Computed values

Calculations on ScTa2Ga4 [I4/mmm] (-0.75% biaxial strain in the (001) plane) with DFT (r2SCAN) yield a mean density of states in a window of roughly ±0.2 eV centred on EF of 0.348 states/eV per atom, a strain energy of 1.781 meV/atom and a mean biaxial stress (tension positive) of -2.256 GPa.
With DFT (r2SCAN), we obtain for Ca2Ni6SnC [R-3m] (+2.4% biaxial strain in the (0001) plane, other dimensions held) (remark: doubtful: the average over energy may be far from the value at the Fermi level itself, and can even change the other way) a mean density of states in a window of roughly ±0.2 eV centred on EF of 0.551 states/eV per atom.
With SG4, we obtain for Zr4C2AsO [R-3m] a mean density of states in a window of roughly ±0.2 eV centred on EF of 0.405 states/eV per atom.
With DFT-PBEsol, we obtain for Co5CuP [P4/mmm] a mean density of states in a window of roughly ±0.2 eV centred on EF of 1.394 states/eV per atom, a spin polarization P close to the Fermi level of -70.53 % and a largest single-site spin moment (m_max) of 1.679 μ_B.
With DFT (r2SCAN), we obtain for Sr2N [R-3m] a mean density of states in a window of roughly ±0.2 eV centred on EF of 0.292 states/eV per atom and an avg. Fermi velocity vF of 5.089 10⁵ m/s.
Calculations on Eu4MgIn3 [R-3m] with DFT (r2SCAN) yield a mean density of states in a window of roughly ±0.2 eV centred on EF of 1.485 states/eV per atom, a spin polarization P close to the Fermi level of 62.23 %, a G_Hill of 18.84 GPa, a polycrystalline Young's modulus (Hill) of 47.63 GPa, a c11 of 71.37 GPa and a c12 of 19.88 GPa.
Calculations on Zr3Rh2Ga4 [P-6] (at 16 GPa) with rVV10 yield a mean density of states in a window of roughly ±0.2 eV centred on EF of 0.296 states/eV per atom.
Calculations on AuHSe [P-1] with PBEsol+D3 yield a mean density of states in a window of roughly ±0.2 eV centred on EF of 0.470 states/eV per atom.
With WC, we obtain for LaIrPdSb2 [P4/nmm] a mean density of states in a window of roughly ±0.2 eV centred on EF of 0.426 states/eV per atom.
With DFT-PBEsol, we obtain for Mg2LuAu2Ga2 [R-3m] (on the lattice of Mg2ScAu2Ga2) a mean density of states in a window of roughly ±0.2 eV centred on EF of 0.319 states/eV per atom.
With hybrid DFT (HSE06), we obtain for Lu2AuCu [Pmc21] a mean density of states in a window of roughly ±0.2 eV centred on EF of 0.573 states/eV per atom.
With MS1, we obtain for U2Ta [P6/mmm] a mean density of states in a window of roughly ±0.2 eV centred on EF of 1.409 states/eV per atom and an avg. Fermi velocity vF of 2.257 10⁵ m/s.
With DFT (LDA), we obtain for Mn7Ru [Im-3m] a mean density of states in a window of roughly ±0.2 eV centred on EF of 2.068 states/eV per atom, a spin polarization P close to the Fermi level of 28.47 % and a largest single-site spin moment (m_max) of 0.652 μ_B.
Calculations on CuNi2AuIn2 [Cmmm] with SCAN+rVV10 yield a mean density of states in a window of roughly ±0.2 eV centred on EF of 0.594 states/eV per atom.
Calculations on ReMo2Se4Te2 [P3m1] with DFT (LDA) yield a mean density of states in a window of roughly ±0.2 eV centred on EF of 0.408 states/eV per atom.
Calculations on Sc6RuTe2 [P-62m] (-2.25% uniaxial strain along [1-100]) with DFT-PBEsol (remark: doubtful: the cells may differ in a second way, such as a distortion that only some of them made, so their differences needn't come from the stated change) yield a mean density of states in a window of roughly ±0.2 eV centred on EF of 0.992 states/eV per atom.
With rVV10, we obtain for CuFeBi [P4/nmm] a mean density of states in a window of roughly ±0.2 eV centred on EF of 0.424 states/eV per atom, a spin polarization P close to the Fermi level of -9.15 %, a G_Hill of 30.45 GPa, a polycrystalline Young's modulus (Hill) of 79.68 GPa, a c11 of 118.4 GPa and a c12 of 68.51 GPa.
With MS1, we obtain for InB3As4 [Cm] a mean density of states in a window of roughly ±0.2 eV centred on EF of 0.194 states/eV per atom.
With WC, we obtain for MoPd [Pmma] a mean density of states in a window of roughly ±0.2 eV centred on EF of 0.834 states/eV per atom and an avg. Fermi velocity vF of 3.574 10⁵ m/s.
Calculations on CrIrTe [Cmcm] (at 2 GPa) with r2SCAN+D3(BJ) yield a mean density of states in a window of roughly ±0.2 eV centred on EF of 0.362 states/eV per atom.
Calculations on YFeIrSi2 [I-4m2] (-1% biaxial strain in the (001) plane) with optB86b-vdW yield a mean density of states in a window of roughly ±0.2 eV centred on EF of 0.471 states/eV per atom.
With DFT (LDA), we obtain for Ag2Al [I4/mmm] a mean density of states in a window of roughly ±0.2 eV centred on EF of 0.213 states/eV per atom and an avg. Fermi velocity vF of 12.13 10⁵ m/s.
With DFT-PBEsol, we obtain for LaPtIn4Ga2 [P4/mmm] (-1.5% biaxial strain in the (001) plane) a mean density of states in a window of roughly ±0.2 eV centred on EF of 0.269 states/eV per atom, a strain energy of 3.966 meV/atom and a mean biaxial stress (tension positive) of -1.813 GPa.
Calculations on Ba2FePbO6 [Fm-3m] (at 9 GPa) with LDA+U+SOC (remark: not the ground state) yield a mean density of states in a window of roughly ±0.2 eV centred on EF of 0.120 states/eV per atom, a largest single-site spin moment (m_max) of 3.575 μ_B and a largest magnitude of the atomic orbital moment μL of 0.015 μ_B.